ωB97M-V//r2SCAN+rVV10 gives the reaction [C2H5O]* + Hf(NEtMe)4 → NEtMe* + [C2H5O]Hf(NEtMe)3 (Hf(NEtMe)4 = tetrakis(ethylmethylamido)hafnium) at a full inhibitor layer of ethanol (bound by EtOH + OH* → C2H5O* + H2O; 5.9 per nm²) on a-HfO2 with an OH site density of 6.7 sites/nm² (1.19 nm² supercell) (remark: not checked against measurements; from a constrained structure, not a true saddle; one patch of a glass that a learned potential made) a ΔETS (vs. separated reactants) of 1.58 eV.